At the HSE06 on r2SCAN geometries level, an O atom (bonded to 1 In, 1 Ga and 1 Zn; 2.72 Å from the defect) at an O vacancy holding one H (charge +1; as H on metal; the missing O was bonded to 1 In, 1 Ga and 1 Zn; nearest metals Ga at 2.0 Å, In at 2.3 Å, Zn at 2.5 Å, Ga at 2.8 Å and Ga at 3.2 Å) in amorphous InGaZnO4 (remark: such values missed their lab check; a learned potential made the glass) shows a ¹⁷O quadrupole coupling constant (C_Q) of 6.42 MHz.